[GGA-PBEsol] GeSb2Se4 (I-4m2): unit-cell parameter a = 5.649 Å, unit-cell parameter c = 11.14 Å, crystallographic density Dx = 5.903 g/cc, mean NN distance = 2.791 Å, smallest first-neighbour distance of germanium = 2.747 Å, longest Ge bond length in the first coordination shell = 2.825 Å
[PET-OMAD-S (machine-learned potential)] Ti4V3N7 (No. 12), +2% uniaxial strain parallel to [100]: E(ε) − E(0) = 3.333 meV/atom, uniaxial normal stress (compression negative) = 6.040 GPa
[GFN1-xTB (tight binding)] Ga4SbAs3 (No. 215), using the In4SbAs3 cell parameters: Voigt–Reuss–Hill shear modulus = 19.19 GPa, Young's modulus E in the Hill approximation = 45.73 GPa, second-order elastic constant C11 = 46.06 GPa, second-order elastic constant C12 = 14.04 GPa, second-order elastic constant C44 = 21.66 GPa, isotropic Poisson ratio (VRH) = 0.192
[r2SCAN meta-GGA] Ga2S2Te (I4/mmm): crystallographic density Dx = 5.566 g/cc, mean NN distance = 2.680 Å, unit-cell parameter a = 4.608 Å, unit-cell parameter c = 9.307 Å, mean distance d_avg of the 5 nearest atoms from the Ga site = 2.536 Å
[PET-OMat-S (machine-learned potential)] MgCoTi2O6 (R3): bulk modulus B0 = 164 GPa
[HSE06 hybrid DFT] WSnS2Se2, sheet (remark: doubtful: this k-mesh is coarse for a metal): work function = 5.84 eV
[GGA-PBE] B2 TiRh: DOS within ~0.2 eV of EF = 1.382 states/eV per atom, average vF = 3.498 10⁵ m/s
[PBE+D3(BJ)] W2Se3Te (No. 156), +2% equibiaxial strain in (0001), other strain components zero: effective mass of electrons = 0.46 m_0
[optB86b-vdW] RuIrSi4 (No. 166) (remark: doubtful: it relaxed to a cell whose proportions differ from the given one's by over 8%): DOS within ~0.2 eV of EF = 0.403 states/eV per atom
[rigid-ion Morse (force field)] Ba4Ti3O10 (No. 64), +2.4% strain along the [010] axis, no transverse cell relaxation (remark: doubtful): E(ε) − E(0) = 6.112 meV/atom, uniaxial normal stress (compression negative) = 5.666 GPa
[GGA-PBE] tetragonal perovskite PbTiO3, +3.6% uniaxial strain parallel to [001]: E(ε) − E(0) = 1.769 meV/atom, uniaxial normal stress (compression negative) = 1.150 GPa
[DFT-LDA] ScInSi2O7 (No. 5), (001) biaxial strain, ε = -1%: calculated minimum direct energy gap = 3.565 eV
[GGA-PBE] HfFe6Al6 (No. 71): calculated k-mesh bandgap (can be wider than the actual bandgap, values under 0.1 eV given as 0) = 0.00 eV
[revPBE] ZrVAs2Cl2, atomically thin sheet (remark: doubtful): work function = 4.84 eV
[rev-vdW-DF2] HfZr (No. 187), under 3 GPa: V/N = 22.0 Å³/atom
[PET-OMAD-S (machine-learned potential)] KLiO (No. 139): V/N = 19.5 Å³/atom